DFT (r2SCAN) predicts that Ca6CrN5 (space group P6_3/mcm, #193) has a Vzz(Ca) of 3.96 ×10²¹ V/m², an EFG asymmetry parameter η at the Ca site of 0.13, an absolute value of eQV_zz/h at the calcium nucleus of 3.91 MHz, a highest pure quadrupole resonance frequency of calcium of 0.836 MHz, a Vzz(Cr) of -7.61 ×10²¹ V/m² and an EFG asymmetry parameter η at the Cr site of 0.97.

DFT (r2SCAN) predicts that Mg2Pd4InSn (space group R-3m) has a width of the hyperbolic frequency range of 0.00 eV and an absorptive part ε2 of the interband dielectric function averaged from 800 to 2500 nm of 11.

DFT (r2SCAN) predicts that V3IrN (space group Cmcm, #63) has a ⟨V_Bader⟩(V) of 9.5 Å^3, a ⟨V_Bader⟩(Ir) of 21.4 Å^3 and a ⟨V_Bader⟩(N) of 9.4 Å^3.

r²SCAN+U predicts that Rb2NpI4Cl2 (space group C2/m, #12) has a minimum Np–Cl interatomic distance of 2.58 Å, a minimum Np–I interatomic distance of 3.02 Å and a minimum Rb–Cl interatomic distance of 3.41 Å.

DFT (r2SCAN) gives ZrZnAl (space group P-6m2) a zirconium 4d occupation number per atom of 3.4, a barycentre of the filled part of the Zr 4d band referenced to the Fermi energy of -1.93 eV, a zinc 3d occupation number per atom of 9.9, a barycentre of the filled part of the Zn 3d band referenced to the Fermi energy of -7.54 eV, an aluminum 3p occupation number per atom of 2.7 and a barycentre of the filled part of the Al 3p band referenced to the Fermi energy of -2.87 eV.

DFT (r2SCAN) gives Zr2SnN (space group R-3m, #166) a DOS at the Fermi level (SOC included) of 0.45 per eV per atom.

r²SCAN+U predicts that K3Mg2CoF9 (space group P-3m1, #164) has a magnetisation μ0M of 0.18 T.

r²SCAN+rVV10 shifted to the HSE06 gap predicts that Ag5HgCl12 (space group P-1) has a refractive index n (λ → ∞) of 2.41, an electronic contribution to the dielectric constant of 5.79, an index of refraction at 589 nm of 2.09, a Δn(λ → ∞) of 0.852, a 589 nm birefringence of 0.913 and an absorption threshold for vertical transitions at α = 1 μm⁻¹ of 1.46 eV.

DFT (r2SCAN) predicts that Zn3InGa2 (space group C2/m) has a real permittivity ε′ at 633 nm of -38 and an imaginary part of the dielectric function at 633 nm of 32.

DFT (r2SCAN) gives Ca3Ir2Si4 (space group C2/m) a density of states at the Fermi level of 0.44 per eV per atom.

DFT (r2SCAN) predicts that Ti5Rh3 (space group P4/mmm, #123) has a real permittivity ε′ at 633 nm of 3.0 and an imaginary part of the dielectric function at 633 nm of 29.

DFT (r2SCAN) gives VW2 (space group Fmmm, #69) an ωp of 6.71 eV, a Fermi-surface rms average of vF of 6.90 ×10⁵ m/s, a λ × ρ0 of 8.54 ×10⁻¹⁶ Ω m², an ωp,min of 6.40 eV, a largest intraband plasma frequency of 6.94 eV and a product of bulk resistivity and mean free path (ρ0λ) along the optimal axis of 8.10 ×10⁻¹⁶ Ω m².

r²SCAN+U shifted to the HSE06 gap gives BaCoF5 (space group C2/m, #12) a refractive index n (λ → ∞) of 1.62, an electronic contribution to the dielectric constant of 2.63, an index of refraction at 589 nm of 1.64, a Δn(λ → ∞) of 0.103, a 589 nm birefringence of 0.116 and a νd of 36.

DFT (r2SCAN) gives CaLa4Ga5 (space group P4/mmm, #123) a width of the hyperbolic frequency range of 0.00 eV and an absorptive part ε2 of the interband dielectric function averaged from 800 to 2500 nm of 36.

DFT (r2SCAN) predicts that MgZn2-type DyRe2 has a ⟨V_Bader⟩(Dy) of 15.0 Å^3 and a ⟨V_Bader⟩(Re) of 20.2 Å^3.

r²SCAN shifted to the HSE06 gap predicts that Rb2Cu2CrS4 (space group P4_2/mcm, #132) has a refractive index n (λ → ∞) of 2.43, an electronic contribution to the dielectric constant of 5.90, an index of refraction at 589 nm of 2.41, a Δn(λ → ∞) of 0.307, a 589 nm birefringence of 0.580 and an absorption threshold for vertical transitions at α = 1 μm⁻¹ of 1.70 eV.